{"compound": "V_O+H complex in a-InTaO with In:Ta = 5:1", "system": "total charge -1, r(H–In)₁ = 1.77 Å, r(H–In)₂ = 2.25 Å, r(H···O) = 2.43 Å to the nearest O", "method": "r²SCAN", "remark": "a learned potential made the glass; this method's wavenumbers just missed their lab check", "highest H vibrational frequency in the harmonic approximation [1/cm]": 1573, "QB(H) [e]": -0.42}
{"compound": "H at an interstitial site in amorphous In-Sn oxide (In:Sn = 9:1 at. ratio)", "system": "total charge -1, r(H–In)₁ = 1.77 Å, r(H–In)₂ = 2.25 Å, r(H···O) = 2.26 Å to the nearest O", "method": "r²SCAN", "remark": "a learned potential made the glass; this method's wavenumbers just missed their lab check", "highest H vibrational frequency in the harmonic approximation [1/cm]": 1690, "QB(H) [e]": -0.42}
{"compound": "H at an interstitial site in amorphous In-W oxide (In:W = 14:1 at. ratio)", "system": "total charge -1, r(H–In)₁ = 1.77 Å, r(H–In)₂ = 1.99 Å, r(H···O) = 2.54 Å to the nearest O", "method": "r²SCAN", "remark": "a learned potential made the glass; this method's wavenumbers just missed their lab check", "highest H vibrational frequency in the harmonic approximation [1/cm]": 1741, "QB(H) [e]": -0.43}
{"compound": "V_O+H complex in a-SnZnO with Sn:Zn = 1:2", "system": "charge +1, H coordinated by Zn at 1.69 Å and Sn at 1.86 Å, nearest-neighbour O of H at 2.64 Å", "method": "r²SCAN", "remark": "a learned potential made the glass; this method's wavenumbers just missed their lab check", "highest H vibrational frequency in the harmonic approximation [1/cm]": 1660, "QB(H) [e]": -0.44}